DFT results

BaBeSiO4 (Cm) by AFQMC on cohesion (with the RPA's size correction) -> E_coh (AFQMC) 6.26 eV/atom, correlation share of E_coh 28 %
Ca3PN (Pm-3m) by AFQMC on cohesion (with the RPA's size correction) -> E_coh (AFQMC) 3.871 eV/atom, correlation share of E_coh 43 %
chalcopyrite magnesium germanium phosphide by AFQMC on cohesion (with the RPA's size correction) -> E_coh (AFQMC) 3.56 eV/atom, correlation share of E_coh 46 %
RbK2Ag3P2 (R-3m) by AFQMC on cohesion (with the RPA's size correction) -> E_coh (AFQMC) 2.615 eV/atom, correlation share of E_coh 60 %
MgAlON (Pca21) by AFQMC on cohesion (with the RPA's size correction) -> E_coh (AFQMC) 5.44 eV/atom, correlation share of E_coh 32 %
RbNa2P (Fm-3m) by AFQMC on cohesion (with the RPA's size correction) -> E_coh (AFQMC) 1.98 eV/atom, correlation share of E_coh 57.8 %
Al3BN4 (Cm) by AFQMC on cohesion (with the RPA's size correction) -> E_coh (AFQMC) 5.83 eV/atom, correlation share of E_coh 34.8 %
NaSrTeF (P4/nmm) by AFQMC on cohesion (with the RPA's size correction) -> E_coh (AFQMC) 3.919 eV/atom, correlation share of E_coh 28 %